DFT results

Compound	Symmetry	Functional	Heat of formation [eV/atom]
MgZn2Ga8	C2/m	DFT-r2SCAN	0.06